cyclo[CH2CH2CH2CH2CHCH] adsorbed on Pt(111)
functional: rev-vdW-DF2
d_min(C–Pt), adsorbate C to surface Pt: 2.12 Å
longest carbon-carbon bond length in the adsorbate: 1.55 Å